Relaxed structures from a DFT study of interstitial H near the interface of amorphous Al2O3 on bixbyite In2O3(001)

They can include metastable forms and reference structures, such as a clean host or a free molecule. Learned potentials proposed many of the starting structures, and made any amorphous part.

A periodic cell (Al44HIn48O138, net moment 1 μB), relaxed in r2SCAN:
231
Lattice="10.1571 0 0 0 10.1571 0 0 0 26.5713" pbc="T T T"
O 6.498 4.042 0.105
O 1.962 4.527 0.25
O 3.879 9.48 0.338
In 2.676 7.774 0.931
In 0.215 9.836 1.042
In 7.879 2.703 1.103
In 0.083 4.969 1.058
In 7.597 7.761 1.119
In 5.291 0.582 1.238
In 2.706 2.794 1.213
In 5.345 5.438 1.237
O 9.322 1.249 2.075
O 1.194 6.445 2.12
O 6.31 9.105 2.118
O 4.202 4.038 2.213
O 4.002 6.796 2.313
O 9.072 8.664 2.441
O 1.714 9.171 2.399
O 3.664 1.35 2.536
O 8.743 4.142 2.466
O 6.792 6.343 2.506
O 6.505 1.753 2.614
O 1.374 3.63 2.664
In 7.838 0.133 3.293
In 2.652 5.247 3.281
In 0.461 7.764 3.628
In 5.516 7.759 3.639
In 9.976 2.683 3.668
In 4.919 2.698 3.752
In 2.652 0.167 3.962
In 7.788 5.23 4.043
O 4.015 8.738 4.745
O 1.342 1.71 4.84
O 6.439 3.694 4.827
O 9.095 6.818 4.797
O 6.823 9.185 4.825
O 8.732 1.28 4.856
O 3.659 4.175 4.902
O 1.701 6.331 4.85
O 9.208 4.038 5.248
O 6.306 6.452 5.227
O 1.252 9.111 5.207
O 4.084 1.355 5.274
In 2.668 7.718 6.135
In 5.311 10.014 6.11
In 0.121 0.496 6.208
In 7.782 2.718 6.229
In 2.67 2.754 6.208
In 5.221 4.926 6.243
In 0.137 5.591 6.221
In 7.74 7.773 6.211
H 2.887 10.141 6.986
O 6.346 1.381 7.178
O 1.255 4.057 7.218
O 4.105 6.53 7.219
O 9.142 9.127 7.182
O 3.471 9.447 7.368
O 1.747 1.256 7.583
O 9.125 1.734 7.641
O 6.793 4.142 7.563
O 8.724 6.371 7.559
O 1.344 6.839 7.635
O 6.317 8.777 7.607
O 4.015 3.709 7.675
In 7.741 0.179 8.415
In 2.666 5.265 8.454
In 0.489 2.719 8.769
In 5.559 2.723 8.778
In 4.925 7.741 8.808
In 9.946 7.796 8.764
In 7.786 5.238 9.103
In 2.626 0.223 9.25
O 6.775 1.292 9.945
O 9.111 3.666 9.883
O 6.455 6.81 9.869
O 1.323 8.771 9.911
O 8.712 9.22 9.947
O 4.002 1.756 9.962
O 1.71 4.138 9.999
O 3.651 6.377 9.984
O 4.1 9.146 10.236
O 6.364 4.064 10.315
O 9.209 6.446 10.339
O 1.21 1.4 10.398
In 5.199 0.54 11.333
In 7.778 2.716 11.296
In 0.134 4.888 11.322
In 5.265 5.595 11.317
In 2.678 7.814 11.312
In 7.742 7.793 11.309
In 0.092 10.003 11.338
In 2.673 2.712 11.385
O 4.142 4.042 12.199
O 6.267 9.134 12.238
O 9.161 1.377 12.4
O 1.235 6.44 12.353
O 6.413 1.819 12.649
O 6.804 6.374 12.631
O 8.746 4.125 12.655
O 4.03 6.887 12.692
O 9.087 8.775 12.675
O 1.684 9.198 12.665
O 3.619 1.302 12.85
O 1.349 3.666 12.78
In 2.731 5.285 13.402
In 7.653 0.14 13.454
In 0.401 7.741 13.821
In 4.917 2.738 13.881
In 9.982 2.734 13.939
In 5.508 7.75 13.953
In 7.869 5.315 14.173
In 2.561 0.068 14.295
O 3.811 4.252 14.829
O 8.917 6.988 14.894
O 6.974 8.962 14.902
O 4.151 9.04 15.021
O 1.063 1.419 15.093
O 6.712 3.573 15.101
O 8.68 1.129 15.22
O 5.806 1.234 15.213
O 6.094 6.148 15.27
O 2.133 6.301 15.254
O 9.335 4.17 15.357
O 1.107 8.912 15.457
Al 7.251 2.004 15.8
Al 8.003 8.083 15.967
Al 4.776 0.137 16.104
Al 10.136 0.183 16.107
O 3.348 1.175 16.274
Al 6.028 4.743 16.274
Al 3.057 4.936 16.298
O 1.599 3.88 16.431
Al 1.917 2.098 16.735
Al 0.055 4.785 16.738
Al 1.683 7.321 16.675
O 9.139 9.07 16.941
O 4.631 4.094 17.131
O 0.124 6.516 17.215
O 7.469 4.877 17.401
O 7.066 7.605 17.37
O 0.631 1.087 17.542
O 7.303 2.062 17.564
O 2.866 6.136 17.643
O 5.579 9.894 17.594
O 1.471 8.518 18.031
O 9.767 3.943 18.332
Al 8.004 3.472 18.422
Al 7.593 6.32 18.411
Al 9.874 8.133 18.372
O 2.453 2.779 18.477
Al 4.173 3.199 18.567
Al 5.858 8.297 18.586
Al 6.518 0.811 18.722
O 4.147 8.006 18.993
Al 0.761 0.705 19.278
O 5.017 1.813 19.382
Al 1.098 3.588 19.365
Al 3.382 6.234 19.399
O 6.205 6.59 19.402
Al 2.602 8.721 19.365
O 8.904 6.952 19.457
O 6.824 9.404 19.608
O 9.749 9.533 19.62
O 6.931 3.908 19.724
O 4.288 4.567 19.661
O 2.462 0.274 19.77
O 7.725 1.446 20.039
O 0.307 2.19 20.175
O 1.885 4.866 20.28
O 2.108 7.319 20.296
Al 5.946 5.311 20.599
Al 8.242 9.832 20.665
Al 3.94 1.017 20.773
Al 6.495 2.565 20.916
O 4.295 6.268 21.216
Al 8.571 6.783 21.259
Al 3.691 4.247 21.424
O 3.108 2.481 21.513
Al 9.27 2.268 21.565
Al 1.664 6.167 21.64
O 5.545 1.221 21.731
O 7.313 5.676 21.735
O 5.451 3.944 21.789
O 7.904 8.371 21.8
O 3.745 9.498 21.768
O 9.173 0.539 22.019
O 10.055 6.116 22.003
O 7.765 2.95 22.103
Al 3.996 7.725 22.194
O 0.157 3.391 22.505
O 2.512 4.681 22.715
Al 1.837 2.859 22.816
O 1.497 0.976 22.936
O 2.402 7.358 22.855
Al 6.941 4.236 23.081
Al 2.939 0 23.195
Al 6.95 8.294 23.341
Al 0.013 0.079 23.396
Al 9.956 4.955 23.402
Al 5.74 1.187 23.475
O 5.225 7.746 23.487
O 0.114 8.573 23.941
O 6.909 10.023 23.975
O 4.116 0.924 24.115
O 6.173 2.732 24.158
O 8.433 4.666 24.167
O 6.124 5.394 24.16
O 7.955 7.368 24.427
Al 1.758 7.711 24.532
O 1.673 3.148 24.596
O 0.854 5.878 24.557
O 2.499 9.358 24.651
O 9.502 1.06 24.775
Al 4.837 6.368 24.88
Al 2.338 4.875 25.131
O 4.12 4.594 25.311
Al 7.49 5.788 25.26
Al 7.934 0.359 25.367
O 3.14 6.817 25.431
Al 9.453 7.769 25.381
Al 0.478 2.256 25.565
Al 5.281 3.279 25.568
Al 3.239 0.479 25.74
O 6.026 6.745 26.277
O 0.882 8.076 26.31
O 8.616 9.149 26.29
O 4.234 2.015 26.422
O 1.604 1.176 26.516
O 6.953 1.181 26.51
O 9.598 3.232 26.543
O 8.795 6.341 26.533

A periodic cell (Al44HIn48O138, charge -1), relaxed in r2SCAN:
231
Lattice="10.1571 0 0 0 10.1571 0 0 0 26.5713" pbc="T T T"
O 6.503 4.055 0.083
O 1.955 4.523 0.239
O 3.88 9.48 0.326
In 2.668 7.777 0.936
In 7.874 2.708 1.101
In 0.085 4.97 1.071
In 7.604 7.767 1.128
In 0.204 9.842 1.051
In 5.287 0.58 1.241
In 2.704 2.8 1.222
In 5.346 5.443 1.235
O 9.308 1.254 2.076
O 1.197 6.45 2.121
O 6.308 9.108 2.119
O 4.203 4.04 2.205
O 4.003 6.796 2.3
O 9.068 8.674 2.447
O 1.714 9.178 2.382
O 3.662 1.349 2.541
O 8.735 4.148 2.46
O 6.792 6.344 2.497
O 6.504 1.761 2.603
O 1.369 3.648 2.656
In 7.821 0.139 3.323
In 2.655 5.259 3.307
In 0.47 7.769 3.636
In 5.509 7.754 3.637
In 4.921 2.701 3.743
In 9.978 2.681 3.658
In 2.644 0.163 3.968
In 7.792 5.247 4.042
O 3.965 8.711 4.714
O 1.348 1.706 4.813
O 6.446 3.693 4.841
O 9.097 6.829 4.795
O 6.78 9.194 4.846
O 8.73 1.295 4.876
O 3.655 4.146 4.896
O 1.718 6.358 4.872
O 9.235 4.059 5.225
O 6.314 6.463 5.227
O 1.233 9.116 5.192
O 4.133 1.359 5.305
In 0.137 0.491 6.214
In 2.643 2.731 6.215
In 7.839 2.785 6.236
In 5.212 4.937 6.239
In 0.155 5.605 6.225
In 2.64 7.772 6.216
In 7.764 7.795 6.213
In 5.17 9.836 6.16
H 5.409 1.934 6.454
O 6.095 1.539 7.039
O 1.237 4.051 7.22
O 4.101 6.468 7.209
O 9.195 9.118 7.21
O 3.617 9.203 7.541
O 1.674 1.29 7.579
O 6.786 4.14 7.586
O 8.725 6.374 7.558
O 6.416 8.851 7.641
O 9.03 1.717 7.657
O 4.007 3.678 7.667
O 1.338 6.815 7.663
In 7.807 0.129 8.476
In 2.672 5.252 8.454
In 0.477 2.706 8.776
In 4.861 7.812 8.771
In 9.966 7.775 8.791
In 5.522 2.81 8.875
In 2.66 0.18 9.104
In 7.771 5.273 9.107
O 6.42 6.856 9.85
O 6.765 1.312 9.875
O 9.106 3.672 9.879
O 1.33 8.767 9.912
O 3.996 1.753 9.957
O 1.706 4.133 10.005
O 3.635 6.39 9.986
O 8.739 9.208 9.998
O 4.079 9.167 10.321
O 1.236 1.372 10.369
O 6.382 4.102 10.362
O 9.191 6.443 10.358
In 5.18 0.534 11.332
In 7.796 2.715 11.289
In 0.138 4.887 11.318
In 5.241 5.639 11.306
In 2.677 7.829 11.314
In 7.73 7.795 11.316
In 0.131 10.004 11.343
In 2.659 2.687 11.371
O 4.136 4.045 12.184
O 6.274 9.144 12.251
O 9.173 1.38 12.4
O 1.228 6.438 12.361
O 6.417 1.817 12.625
O 6.794 6.382 12.639
O 8.751 4.126 12.661
O 4.021 6.894 12.712
O 9.092 8.779 12.69
O 1.681 9.194 12.693
O 1.354 3.657 12.786
O 3.618 1.311 12.87
In 7.665 0.139 13.446
In 2.73 5.28 13.39
In 0.398 7.739 13.824
In 9.985 2.738 13.938
In 4.922 2.755 13.854
In 5.507 7.762 13.954
In 7.87 5.323 14.166
In 2.564 0.073 14.299
O 3.826 4.272 14.829
O 8.914 6.989 14.909
O 6.969 8.978 14.912
O 4.147 9.044 15.038
O 1.065 1.42 15.106
O 6.713 3.58 15.095
O 8.68 1.133 15.225
O 5.798 1.25 15.21
O 6.098 6.164 15.279
O 2.121 6.299 15.257
O 9.335 4.173 15.363
O 1.107 8.909 15.474
Al 7.248 2.01 15.793
Al 7.995 8.089 15.967
Al 4.777 0.149 16.105
Al 10.134 0.185 16.109
O 3.349 1.181 16.3
Al 6.018 4.748 16.262
Al 3.054 4.949 16.291
O 1.603 3.885 16.438
Al 1.913 2.1 16.738
Al 0.059 4.794 16.734
Al 1.68 7.337 16.668
O 9.134 9.074 16.946
O 4.629 4.098 17.133
O 0.127 6.523 17.224
O 7.458 4.884 17.398
O 7.062 7.616 17.375
O 0.624 1.091 17.547
O 7.3 2.067 17.561
O 2.87 6.149 17.64
O 5.58 9.902 17.595
O 1.468 8.525 18.038
O 9.761 3.95 18.329
Al 7.998 3.481 18.412
Al 7.585 6.325 18.407
Al 9.872 8.133 18.37
O 2.447 2.779 18.483
Al 4.167 3.2 18.562
Al 5.854 8.304 18.585
Al 6.518 0.816 18.72
O 4.145 8.015 18.998
Al 0.756 0.706 19.279
O 5.015 1.818 19.383
Al 1.091 3.592 19.361
Al 3.374 6.236 19.396
O 6.197 6.593 19.4
Al 2.599 8.726 19.368
O 8.896 6.954 19.456
O 6.818 9.409 19.611
O 9.745 9.533 19.623
O 6.927 3.909 19.719
O 4.282 4.569 19.658
O 2.458 0.279 19.772
O 7.722 1.448 20.039
O 0.301 2.193 20.172
O 1.875 4.875 20.267
O 2.104 7.323 20.297
Al 5.941 5.313 20.595
Al 8.237 9.834 20.665
Al 3.936 1.02 20.772
Al 6.489 2.567 20.911
O 4.291 6.27 21.213
Al 8.566 6.785 21.257
Al 3.688 4.249 21.419
O 3.105 2.484 21.509
Al 9.262 2.27 21.559
Al 1.658 6.168 21.639
O 5.541 1.223 21.73
O 7.309 5.676 21.727
O 5.447 3.945 21.783
O 7.899 8.372 21.798
O 3.74 9.502 21.764
O 9.168 0.542 22.017
O 10.049 6.117 21.998
O 7.759 2.952 22.099
Al 3.989 7.727 22.191
O 0.15 3.395 22.495
O 2.503 4.685 22.698
Al 1.83 2.863 22.809
O 1.493 0.978 22.925
O 2.395 7.364 22.85
Al 6.936 4.238 23.079
Al 2.934 0.003 23.193
Al 6.946 8.296 23.341
Al 0.009 0.084 23.395
Al 9.948 4.955 23.4
Al 5.736 1.189 23.474
O 5.22 7.753 23.479
O 0.106 8.576 23.933
O 6.908 10.027 23.97
O 4.111 0.927 24.109
O 6.165 2.737 24.15
O 6.12 5.402 24.145
O 8.425 4.667 24.162
O 7.951 7.366 24.42
O 0.85 5.877 24.543
Al 1.751 7.714 24.532
O 1.666 3.153 24.584
O 2.493 9.362 24.645
O 9.499 1.068 24.768
Al 4.831 6.365 24.876
Al 2.334 4.881 25.129
O 4.115 4.589 25.291
Al 7.479 5.787 25.265
Al 7.933 0.365 25.365
O 3.134 6.811 25.415
Al 9.446 7.77 25.379
Al 0.478 2.263 25.565
Al 5.277 3.279 25.566
Al 3.233 0.484 25.741
O 6.018 6.747 26.264
O 0.879 8.069 26.295
O 8.613 9.154 26.283
O 4.23 2.018 26.419
O 1.604 1.181 26.507
O 6.943 1.191 26.496
O 9.593 3.236 26.538
O 8.79 6.345 26.527

A periodic cell (Al44HIn48O138, charge -1), relaxed in r2SCAN:
231
Lattice="10.1571 0 0 0 10.1571 0 0 0 26.5713" pbc="T T T"
O 6.505 4.065 0.086
O 1.946 4.514 0.235
O 3.876 9.49 0.348
In 2.67 7.76 0.917
In 0.187 9.835 1.028
In 7.883 2.708 1.1
In 0.078 4.968 1.063
In 7.602 7.765 1.132
In 2.696 2.795 1.229
In 5.352 5.469 1.237
In 5.297 0.58 1.254
O 9.322 1.251 2.072
O 1.196 6.441 2.114
O 6.317 9.114 2.13
O 4.191 4.061 2.171
O 4.003 6.819 2.32
O 1.696 9.151 2.341
O 9.069 8.667 2.441
O 8.746 4.144 2.461
O 6.795 6.349 2.506
O 3.692 1.361 2.621
O 6.521 1.77 2.6
O 1.378 3.643 2.666
In 7.842 0.137 3.33
In 2.653 5.273 3.306
In 0.453 7.745 3.629
In 9.995 2.679 3.675
In 4.961 2.779 3.69
In 5.51 7.779 3.66
In 2.585 0.104 3.895
In 7.798 5.234 4.049
O 3.994 8.838 4.739
O 1.436 1.69 4.811
O 6.46 3.699 4.841
O 9.098 6.809 4.793
O 8.784 1.281 4.868
O 3.664 4.163 4.879
O 1.729 6.375 4.874
O 6.811 9.189 4.855
O 9.237 4.035 5.243
O 6.309 6.467 5.225
O 1.222 9.107 5.172
O 4.363 1.556 5.477
H 5.029 1.922 6.109
In 0.171 0.493 6.237
In 7.814 2.721 6.248
In 2.614 2.803 6.224
In 0.153 5.609 6.229
In 2.654 7.799 6.22
In 7.78 7.774 6.221
In 5.271 9.838 6.242
In 5.224 4.941 6.252
O 6.307 1.376 7.166
O 1.235 4.081 7.24
O 4.095 6.472 7.205
O 9.194 9.126 7.195
O 3.647 9.218 7.547
O 1.726 1.311 7.573
O 6.797 4.132 7.571
O 8.737 6.361 7.564
O 9.115 1.731 7.656
O 4.018 3.684 7.664
O 1.341 6.84 7.658
O 6.443 8.732 7.669
In 7.765 0.177 8.427
In 2.678 5.269 8.461
In 0.493 2.711 8.792
In 5.563 2.732 8.809
In 4.862 7.795 8.788
In 9.955 7.795 8.784
In 2.679 0.186 9.111
In 7.771 5.258 9.108
O 9.112 3.675 9.89
O 6.417 6.83 9.865
O 1.334 8.775 9.908
O 6.788 1.294 9.952
O 4.013 1.752 9.95
O 1.715 4.141 10.009
O 3.635 6.391 9.995
O 8.723 9.227 9.965
O 6.37 4.076 10.332
O 4.087 9.166 10.331
O 1.251 1.375 10.371
O 9.192 6.45 10.353
In 5.193 0.542 11.338
In 7.787 2.72 11.297
In 0.138 4.894 11.318
In 5.252 5.617 11.305
In 2.679 7.837 11.319
In 7.725 7.804 11.297
In 0.119 10.009 11.321
In 2.676 2.692 11.366
O 4.142 4.043 12.194
O 6.275 9.142 12.258
O 9.181 1.382 12.403
O 1.23 6.442 12.363
O 6.8 6.383 12.636
O 6.424 1.822 12.658
O 8.753 4.13 12.664
O 4.024 6.891 12.71
O 9.088 8.781 12.672
O 1.673 9.201 12.689
O 1.36 3.661 12.782
O 3.621 1.313 12.871
In 7.672 0.14 13.444
In 2.733 5.284 13.391
In 0.392 7.75 13.814
In 9.989 2.742 13.933
In 4.921 2.753 13.867
In 5.511 7.764 13.946
In 7.871 5.327 14.166
In 2.563 0.073 14.295
O 3.826 4.273 14.833
O 8.915 6.996 14.907
O 6.97 8.984 14.913
O 4.147 9.045 15.036
O 1.066 1.423 15.106
O 6.718 3.584 15.101
O 8.681 1.134 15.227
O 5.792 1.257 15.229
O 6.101 6.168 15.28
O 2.125 6.297 15.261
O 9.339 4.176 15.362
O 1.104 8.91 15.471
Al 7.25 2.011 15.796
Al 7.993 8.092 15.967
Al 4.773 0.147 16.109
Al 10.133 0.187 16.108
O 3.345 1.176 16.306
Al 6.019 4.751 16.262
Al 3.055 4.951 16.293
O 1.605 3.886 16.443
Al 1.912 2.1 16.738
Al 0.06 4.796 16.735
Al 1.678 7.339 16.664
O 9.133 9.075 16.947
O 4.631 4.101 17.136
O 0.126 6.525 17.224
O 7.459 4.886 17.401
O 7.061 7.618 17.377
O 0.622 1.092 17.548
O 7.305 2.066 17.566
O 2.869 6.15 17.644
O 5.576 9.901 17.601
O 1.467 8.526 18.037
O 9.762 3.952 18.331
Al 7.999 3.484 18.412
Al 7.585 6.328 18.408
Al 9.871 8.133 18.368
O 2.448 2.778 18.487
Al 4.167 3.2 18.562
Al 5.853 8.305 18.587
Al 6.519 0.816 18.721
O 4.145 8.015 19.004
Al 0.756 0.705 19.278
O 5.018 1.82 19.388
Al 1.091 3.59 19.361
Al 3.377 6.237 19.396
O 6.197 6.593 19.402
Al 2.596 8.725 19.367
O 8.896 6.954 19.457
O 6.818 9.409 19.612
O 9.745 9.532 19.625
O 6.928 3.907 19.722
O 4.282 4.569 19.659
O 2.457 0.277 19.774
O 7.723 1.445 20.046
O 0.299 2.191 20.172
O 1.876 4.871 20.273
O 2.103 7.321 20.298
Al 5.94 5.31 20.594
Al 8.238 9.831 20.666
Al 3.933 1.019 20.774
Al 6.483 2.564 20.912
O 4.288 6.269 21.215
Al 8.563 6.783 21.257
Al 3.683 4.249 21.418
O 3.101 2.483 21.509
Al 9.254 2.267 21.555
Al 1.656 6.167 21.639
O 5.535 1.223 21.735
O 7.306 5.674 21.729
O 5.443 3.944 21.784
O 7.897 8.37 21.798
O 3.738 9.502 21.771
O 9.167 0.54 22.019
O 10.046 6.114 21.997
O 7.752 2.947 22.103
Al 3.986 7.727 22.19
O 0.145 3.39 22.494
O 2.5 4.682 22.702
Al 1.825 2.858 22.805
O 1.494 0.973 22.928
O 2.393 7.361 22.853
Al 6.931 4.236 23.08
Al 2.935 0.001 23.202
Al 6.942 8.294 23.34
Al 0.008 0.08 23.394
Al 9.944 4.951 23.397
Al 5.733 1.19 23.479
O 5.217 7.75 23.479
O 0.104 8.572 23.928
O 6.904 10.025 23.97
O 4.111 0.927 24.122
O 6.115 5.398 24.147
O 6.161 2.736 24.158
O 8.421 4.663 24.161
O 7.947 7.359 24.415
O 0.848 5.871 24.541
Al 1.746 7.712 24.531
O 1.667 3.144 24.581
O 2.494 9.359 24.655
O 9.502 1.06 24.772
Al 4.827 6.363 24.872
Al 2.328 4.869 25.124
O 4.11 4.588 25.289
Al 7.475 5.781 25.265
Al 7.929 0.364 25.363
O 3.132 6.814 25.419
Al 9.44 7.762 25.371
Al 0.48 2.259 25.564
Al 5.276 3.283 25.575
Al 3.236 0.484 25.75
O 6.013 6.756 26.259
O 0.871 8.059 26.287
O 8.605 9.147 26.276
O 4.232 2.019 26.442
O 1.608 1.183 26.513
O 6.945 1.191 26.497
O 9.592 3.235 26.529
O 8.784 6.342 26.524

A periodic cell (Al44HIn48O138, charge +1), relaxed in r2SCAN:
231
Lattice="10.1571 0 0 0 10.1571 0 0 0 26.5713" pbc="T T T"
O 6.48 4.024 0.114
O 1.952 4.532 0.249
O 3.864 9.472 0.336
In 2.666 7.763 0.91
In 0.067 4.97 1.034
In 0.195 9.823 1.034
In 7.858 2.69 1.083
In 7.578 7.751 1.111
In 5.277 0.574 1.222
In 2.685 2.79 1.206
In 5.318 5.426 1.219
O 9.286 1.23 2.069
O 1.171 6.431 2.126
O 6.291 9.096 2.117
O 4.184 4.032 2.215
O 3.984 6.791 2.311
O 1.7 9.154 2.388
O 3.644 1.333 2.532
O 8.721 4.132 2.461
O 6.767 6.331 2.506
O 9.049 8.654 2.452
O 6.488 1.742 2.61
O 1.358 3.621 2.674
In 7.803 0.115 3.299
In 2.631 5.25 3.271
In 9.927 2.665 3.623
In 0.455 7.759 3.619
In 5.501 7.755 3.628
In 4.899 2.67 3.73
In 2.652 0.122 3.947
In 7.779 5.222 4.027
O 3.99 8.7 4.748
O 1.282 1.651 4.753
O 6.428 3.672 4.824
O 9.08 6.806 4.784
O 6.769 9.183 4.84
O 8.706 1.27 4.856
O 3.623 4.146 4.882
O 1.71 6.345 4.871
O 6.293 6.446 5.222
O 1.234 9.096 5.192
O 4.073 1.332 5.269
O 9.205 4.023 5.258
In 2.511 2.723 6.067
In 0.115 0.471 6.195
In 7.769 2.695 6.229
In 5.226 4.904 6.186
In 0.127 5.6 6.196
In 2.657 7.762 6.183
In 7.736 7.774 6.193
In 5.214 9.941 6.186
H 4.679 2.494 6.855
O 6.321 1.352 7.186
O 1.323 4.093 7.218
O 4.039 6.294 7.25
O 9.151 9.117 7.165
O 4.227 3.201 7.369
O 1.694 1.287 7.536
O 8.719 6.361 7.544
O 3.631 9.151 7.53
O 9.104 1.731 7.634
O 6.768 4.129 7.586
O 1.285 6.876 7.621
O 6.389 8.732 7.615
In 7.744 0.151 8.399
In 2.527 5.391 8.505
In 0.5 2.688 8.763
In 4.861 7.785 8.766
In 9.918 7.815 8.772
In 5.688 2.688 8.905
In 2.685 0.18 9.076
In 7.78 5.259 9.103
O 6.411 6.826 9.848
O 4.043 1.763 9.926
O 9.133 3.666 9.87
O 1.333 8.77 9.879
O 8.718 9.219 9.939
O 6.845 1.257 9.982
O 1.726 4.129 9.97
O 3.621 6.412 9.984
O 1.275 1.369 10.339
O 9.199 6.44 10.328
O 4.091 9.18 10.302
O 6.409 4.081 10.354
In 7.83 2.712 11.328
In 0.14 4.889 11.323
In 5.26 5.626 11.317
In 7.73 7.801 11.302
In 2.688 7.863 11.328
In 0.131 10.006 11.314
In 5.19 0.532 11.364
In 2.693 2.68 11.364
O 4.144 4.047 12.163
O 6.286 9.136 12.245
O 1.24 6.447 12.334
O 9.205 1.377 12.391
O 6.431 1.822 12.644
O 6.814 6.374 12.62
O 9.105 8.775 12.644
O 1.36 3.657 12.739
O 8.768 4.133 12.657
O 4.036 6.894 12.689
O 1.686 9.213 12.67
O 3.632 1.308 12.845
In 2.734 5.286 13.385
In 7.682 0.135 13.452
In 0.406 7.744 13.819
In 4.932 2.745 13.879
In 10.008 2.741 13.948
In 5.518 7.752 13.96
In 7.876 5.319 14.176
In 2.567 0.074 14.308
O 3.805 4.246 14.806
O 8.92 6.996 14.88
O 6.987 8.965 14.899
O 4.163 9.046 15.01
O 1.071 1.424 15.091
O 6.721 3.575 15.091
O 8.688 1.134 15.205
O 5.811 1.239 15.203
O 2.137 6.304 15.238
O 9.346 4.178 15.349
O 6.097 6.141 15.259
O 1.11 8.918 15.448
Al 7.258 2.004 15.796
Al 8.011 8.085 15.968
Al 4.786 0.14 16.099
Al 10.143 0.183 16.108
O 3.351 1.173 16.264
Al 6.041 4.742 16.276
Al 3.063 4.934 16.285
O 1.606 3.879 16.419
Al 1.924 2.101 16.742
Al 0.061 4.782 16.741
Al 1.69 7.315 16.674
O 9.144 9.071 16.938
O 4.634 4.09 17.114
O 0.128 6.515 17.206
O 7.479 4.873 17.397
O 7.068 7.599 17.363
O 0.636 1.088 17.54
O 7.31 2.063 17.558
O 2.876 6.136 17.632
O 5.589 9.896 17.586
O 1.473 8.517 18.023
O 9.776 3.941 18.333
Al 8.012 3.467 18.427
Al 7.592 6.317 18.41
Al 9.877 8.131 18.371
O 2.457 2.783 18.473
Al 4.179 3.205 18.562
Al 5.864 8.3 18.58
Al 6.522 0.814 18.719
O 4.151 8.014 18.984
Al 0.759 0.703 19.279
O 5.02 1.818 19.378
Al 1.103 3.581 19.375
Al 3.415 6.25 19.387
O 6.2 6.589 19.396
Al 2.6 8.721 19.36
O 8.903 6.948 19.453
O 6.827 9.406 19.602
O 9.75 9.528 19.619
O 6.933 3.912 19.721
O 4.289 4.575 19.651
O 2.462 0.273 19.766
O 7.726 1.45 20.034
O 0.305 2.185 20.177
O 1.892 4.839 20.315
O 2.11 7.305 20.279
Al 5.942 5.31 20.598
Al 8.241 9.831 20.662
Al 3.936 1.018 20.769
Al 6.488 2.565 20.911
O 4.295 6.272 21.211
Al 8.567 6.781 21.255
Al 3.673 4.248 21.417
O 3.101 2.476 21.514
Al 9.264 2.267 21.565
Al 1.66 6.166 21.631
O 5.54 1.218 21.726
O 7.306 5.678 21.738
O 5.441 3.943 21.783
O 7.9 8.368 21.797
O 3.739 9.495 21.767
O 9.165 0.537 22.019
O 10.052 6.115 21.999
O 7.758 2.948 22.102
Al 3.991 7.724 22.191
O 0.153 3.387 22.511
O 2.52 4.675 22.746
Al 1.834 2.853 22.821
O 2.395 7.355 22.848
O 1.489 0.972 22.94
Al 6.929 4.233 23.076
Al 2.931 10.153 23.192
Al 6.942 8.288 23.332
Al 0.004 0.073 23.393
Al 9.946 4.953 23.395
Al 5.73 1.182 23.47
O 5.217 7.738 23.49
O 0.105 8.567 23.942
O 6.897 10.015 23.971
O 4.108 0.917 24.117
O 6.161 2.725 24.158
O 8.425 4.663 24.166
O 6.111 5.384 24.164
O 7.943 7.366 24.429
Al 1.748 7.706 24.519
O 1.668 3.135 24.607
O 0.84 5.877 24.56
O 2.484 9.353 24.649
O 9.49 1.047 24.78
Al 4.829 6.371 24.875
Al 2.329 4.864 25.117
Al 7.482 5.786 25.249
O 4.114 4.599 25.339
Al 7.921 0.344 25.36
O 3.13 6.82 25.429
Al 9.445 7.76 25.375
Al 0.464 2.244 25.562
Al 5.267 3.272 25.563
Al 3.223 0.472 25.735
O 6.018 6.743 26.281
O 0.867 8.071 26.317
O 8.603 9.138 26.294
O 4.216 2.01 26.425
O 1.586 1.166 26.527
O 6.938 1.161 26.507
O 8.782 6.332 26.535
O 9.588 3.219 26.55
